Calculated properties

Q: What does r²SCAN + transition-state theory with a kT/h prefactor give for a germanium dangling bond back-bonded to three germanium atoms near the interface of GeO2 with Ge(001) (1.5 Å into the Ge from interface 2, total charge 0, reaction: Ge-H + H2O → Ge-OH + H2) (remark: one path at one site in one model; the products have a lower arrangement; not checked against measurements)?
A: The base-10 logarithm of the reverse rate constant (s⁻¹) including zero-point energy at 125 °C is -5.8 and the base-10 logarithm of the reverse rate constant (s⁻¹) including zero-point energy at 400 °C is 2.1.

Task: estimate the r2SCAN result for Ga on Al's site next to Ge on Al's site in wurtzite AlN [P63mc] (charge -1, atom: N with 2 Al at 1.85 to 1.87 Å, 1 Ga at 1.94 Å and 1 Ge at 2.01 Å, 1.9 Å from the defect).
Answer: net Bader charge on N in the ground state -2.00 e and shift in the QTAIM atomic charge of N from its value in the defect-free crystal 0.41 e

Task: estimate the r2SCAN result for a Zn atom (bonded to 4 O; 2.30 Å from the defect) at an O vacancy holding two H (charge +2; as one H on metal and a hydroxyl; the missing O was bonded to 2 In and 2 Zn; nearest metals In at 2.1 Å, Zn at 2.1 Å, Zn at 2.4 Å, In at 2.8 Å and Zn at 3.0 Å) in amorphous In-Zn-O with In:Zn = 1:2 (remark: such values missed their lab check; a learned potential made the glass).
Answer: ⁶⁷Zn NQCC (C_Q) -26.4 MHz and quadrupole asymmetry parameter η 0.39

Q: What does HSE06 on r²SCAN geometries give for a Zn atom (bonded to 4 O; 2.91 Å from the defect) at an O vacancy holding one H (charge +1; as H on metal; the missing O was bonded to 1 Ga and 3 Zn; nearest metals Zn at 1.8 Å, Zn at 1.8 Å, Zn at 2.7 Å, Zn at 2.9 Å and Ga at 2.9 Å) in amorphous In-Ga-Zn oxide (In:Ga:Zn = 1:3:6) (remark: such values missed their lab check; a learned potential made the glass; includes a lasting rearrangement of the glass; the sign means little, as η is near 1)?
A: The ⁶⁷Zn NQCC (C_Q) is -12.4 MHz.

Task: estimate the rev-vdW-DF2 result for an ordered monolayer of the sulfonic acid C10H5F17O3S (R-SO3H → RSO3* + H*, R = 1H,1H,2H,2H-perfluorodecyl, H* on a surface anion) on adsorbate-free GaN(10-10) (2.03 molecules per nm², 1 per cell).
Answer: tail gauche bond count 0 per cell, mean count of surface attachment bonds 2 per molecule and average O–Ga bond length (molecule–surface) 1.98 angstrom

Q: What does RPBE ΔSCF on r²SCAN+rVV10 geometries give for a Cl atom (bonded to Si, and to Mo of the surface; one of 2 alike) of intact adsorbed SiCl2 on bare Mo(110) (coverage 0.89 per nm²) (remark: its lab check passed, but had no case like this; at best metastable, as a reacted form is lower)?
A: The BE(Cl 2p3/2) relative to the Fermi edge with single-line experimental calibration is 198.92 eV.

Q: What does harmonic transition-state theory on RPBE//rev-vdW-DF2 give for CHC(CF3)O* + O* → CC(CF3)O* + OH* on Ir(100)?
A: The log10 of the forward reaction rate per site in s⁻¹ at unit coverages and 200 °C is 5.9, the log10 of the forward reaction rate per site in s⁻¹ at unit coverages and 300 °C is 7.1, the log10 of the forward reaction rate per site in s⁻¹ at unit coverages and 400 °C is 8.0 and the base-10 logarithm of the per-site reverse rate constant in s⁻¹ at 300 °C and unit coverages is 7.5.

Task: estimate the result of a mean-field microkinetic model on r²SCAN+rVV10//rev-vdW-DF2 (worse than guessing on published processes) for MoCl5/(CH3)3CNH2 thermal ALD of Mo2N on Mo/N-terminated β-Mo2N(001) (doses: 10 Pa for 2 s then 100 Pa for 10 s, with 5 s purges) (remark: this model missed its lab check; the model lacks some of a nitride's states, so a lack of growth may be false; no growth of Mo2N, with solid MoCl2 favoured; that may be false, as this functional puts deposition too far uphill).
Answer: net Mo deposition per ALD cycle at 400 °C 0.00 atoms/nm² and net N deposition per ALD cycle at 400 °C 0.00 atoms/nm²

Q: What does HSE06 on r²SCAN geometries give for a-SiOₓ, x = 1.5, with a single Ti interstitial (Fermi level at mid-gap) (remark: not checked against measurements; the glass is a bond-switching model; charge or spin leaves the guest in some cells)?
A: The stable charge state q is 1 e.

Task: estimate the rev-vdW-DF2//r²SCAN+rVV10 result for CO2 adsorbed on hydroxylated β-Ga2O3(010), with 5.8 terminal OH and 5.8 bridging OH per nm² (coverage 0.73 per nm², intact) (remark: not checked against measurements).
Answer: ΔE_ads (negative means binding) -0.28 eV

Task: estimate the HSE06 result for Co(Al) in α-aluminium oxide (net spin 1 μB at charge +1 and 0 μB at charge 0).
Answer: (1+/0) defect level above the top of the valence band 1.12 eV and (1+/0) defect level below the bottom of the conduction band 6.99 eV

Task: estimate the HSE06 on r²SCAN geometries result for an O atom (bonded to 1 In and 2 Ga; 3.66 Å from the defect) at an O vacancy holding two H (charge +2; as one H on metal and a hydroxyl; the missing O was bonded to 1 In and 2 Ga; nearest metals Ga at 1.8 Å, Ga at 1.9 Å, In at 2.3 Å, Ga at 3.1 Å and Ga at 3.3 Å) in amorphous In-Ga-O with In:Ga = 1:5 (remark: such values missed their lab check; a learned potential made the glass).
Answer: C_Q (e²qQ/h) of ¹⁷O 5.83 MHz

Q: What does HSE06-D3(BJ)//r²SCAN+rVV10 with a ωB97M-V cluster correction give for the reaction F* + H* → HF(g) (recombinative desorption) at the two atoms of one dimer (Ge-F and Ge-H) on otherwise hydrogen-terminated Ge(001) 2x1 surface (2.56 nm² cell) (remark: not checked against measurements)?
A: The reaction energy including product desorption is 1.80 eV, the ΔE_rxn (adsorbed products, before desorption) is 1.49 eV and the E_des of the gaseous product is 0.31 eV.

Q: What does RPBE on r²SCAN geometries give for Rh on Al's site in TiAlN2 [I41/amd] (an ordered alloy) (remark: not checked against measurements)?
A: The solution energy of Rh relative to bulk Rh and bulk Al is 4.06 eV.

Task: estimate the r²SCAN on r²SCAN+rVV10 geometries result for γ-InSe (R3m) doped with Cl on 3.12% of the Se sites (5.3×10²⁰ cm⁻³) (bulk layered crystal, periodic array of neutral dopants, site beside 3 In (in its layer's upper half, along z), at the undoped r2SCAN+rVV10 lattice, no spin-orbit coupling) (remark: not checked against measurements; the sampled k-points may miss some valleys).
Answer: electron Fermi energy (EF − Ec) with the donors replaced by host atoms and their electrons compensated by jellium 0.770 eV

Task: estimate the r2SCAN result for an O atom (bonded to 2 Ga and 1 Zn; 2.68 Å from the defect) at interstitial H (charge -1; as a hydroxyl; nearest metals Zn at 2.4 Å, Ga at 2.4 Å, Zn at 2.4 Å, Zn at 2.6 Å and Ga at 3.2 Å) in amorphous Ga-Zn-O with Ga:Zn = 1:1 (remark: such values missed their lab check; a learned potential made the glass; metals trap two of the electrons; includes a lasting rearrangement of the glass).
Answer: C_Q (e²qQ/h) of ¹⁷O 5.07 MHz and quadrupole asymmetry parameter η 0.39

Task: estimate the r2SCAN result for an extra Ta atom in amorphous Si3N4 (charge +2, Fermi level at mid-gap, mean over cells' lowest sites) (remark: not checked against measurements; a learned potential made the glass; the guest binds to a flaw of the glass in some cells).
Answer: solution energy referenced to bulk Ta 2.12 eV and solution energy relative to a free Ta atom -5.80 eV

Task: estimate the r2SCAN result for brittle cleavage parallel to the (100) crystallographic plane of ZnTe (zinc telluride) [F-43m] (cut between atomic planes 1.53 Å apart, with Zn outermost on one side and Te on the other).
Answer: cleavage stress σ at an opening of 1.05 Å (unrelaxed) 16.1 GPa, cleavage stress σ at an opening of 1.4 Å (unrelaxed) 13.9 GPa, cleavage stress σ at an opening of 1.9 Å (unrelaxed) 7.14 GPa, cleavage stress σ at an opening of 2.6 Å (unrelaxed) 2.30 GPa and cleavage stress σ at an opening of 3.6 Å (unrelaxed) 0.57 GPa

Q: What does ωB97M-V//ωB97X-D3(BJ) give for the gas-phase dissociation Ti(OMe)4(NHMe2)⁺ (in loosely held pieces) → Ti(OMe)4⁺ + HNMe2 (remark: not checked against measurements; DFT may falsely share the charge between the ion's pieces)?
A: The ΔE_diss(0 K) is 1.92 eV.

Q: What does r²SCAN+rVV10 on r²SCAN geometries give for one impact of a neutral 25 eV O atom on reconstructed bare β-Si3N4(0001) (incident along the normal, on a line that passes 1.78 Å from N 0.8 Å below the top and 0.46 Å from Si 1.9 Å below the top, slab at 0 K, at the moment of the greatest force on the projectile) (remark: not checked against measurements; one trajectory, not a mean)?
A: The potential energy relative to the slab at rest and the projectile at infinity is 16.12 eV.

Q: What does r²SCAN+rVV10//rev-vdW-DF2 give for the reaction Mo(CH3NCH2)(N(CH3)2)* → Mo(N(CH3)2)* + CH3NCH2* on Mo/Si-terminated tetragonal MoSi2(110) (remark: this method puts whole depositions too far uphill)?
A: The reaction energy relative to isolated adsorbed species, without coadsorbate interactions is 0.57 eV.

Task: estimate the r²SCAN+rVV10 result for Ca,W co-doped antipolar orthorhombic Pbca ZrO2 with 6.25% Ca and 6.25% W on the cation sites (stress-free, one quasi-random Zr28Ca2W2O64 cell) (remark: not checked against measurements).
Answer: energy above the polar orthorhombic phase (Pca2_1) -12.8 meV per formula unit

Task: estimate the RPBE//r²SCAN+rVV10 result for the removal of one surface atom as TiI4(g) on I-covered (7.7 per nm²) rearranged C54-TiSi2(001), starting from the bare surface (1.57 nm² cell) (remark: not checked against measurements; a rebuilt layer, which a real surface needn't reach; an upper bound).
Answer: energy required for removal at the least strongly held site found, any ligands being taken from the surface -1.28 eV

Task: estimate the r2SCAN result for the O-O pair (interstitial O) in W [Im-3m] (108-site supercell, 2.19 Å apart, sharing 2 host neighbours, each O beside 4 W) (remark: not checked against measurements; the interaction reaches far, so further shells and periodic images may matter).
Answer: binding energy of the complex (positive if association is favoured) 1.190 eV